Calculated properties

1. SrMg(BF4)F3 (space group #11): r2SCAN+rVV10 calculated E_g^dir 8.32 eV
2. KNa(NO3)2 (space group #148): r2SCAN, from the elastic constants polycrystalline longitudinal sound velocity 4.13 km s⁻¹, transverse elastic wave velocity v_t of the polycrystalline material 2.04 km s⁻¹, Debye characteristic temperature from elastic data 257 K
3. LiNiO2 (space group #5): r2SCAN+U highest magnetic moment on any atom 1.59 μB, magnetization 0.00 T, energy gain of the FM state over the most stable alternative spin configuration -50 meV per magnetic atom
4. MnNbI6 (space group #5): r2SCAN+U+rVV10 D_calc 5.11 g/cm^3, E_compound − E_competing phases 28 meV per atom
5. FeTaV2O8 (space group #65), double counting: following, kelvin: 600: PBEsol+DMFT at 600 K, paramagnetic paramagnetic DFT+DMFT gap 0.0 eV, largest long-lived local moment of the paramagnet along a single axis from dynamical mean-field theory 4.6 μB, largest unscreened (instantaneous) local moment along one axis within DMFT 4.68 μB
6. Li2In3 (space group I4/mmm): DFT (r2SCAN) magnetic moment 0.00 μB/atom
7. Na3U2Sb4 (space group #193): DFT-PBE atomic volume 26.6 Å³ per atom
8. CaLa4MgAg4 (space group P4/m): DFT (r2SCAN) shear elastic modulus 16 GPa, E 43 GPa
9. Mn2FeSn3 (space group #65): DFT (r2SCAN) ΔH_f -0.02 eV per atom
10. Sc4Os3Ga5 (space group Amm2): DFT (r2SCAN) D_calc 9.21 g/cm^3, crystal binding energy relative to isolated atoms 5.15 eV per atom, DOS(E_F) 0.669 per eV per atom
11. BaCo2O4 (space group #82): r2SCAN+U calculated bandgap energy 1.19 eV
12. Li3Al2VO6 (space group #12): r2SCAN+U magnetic moment 0.00 μB/atom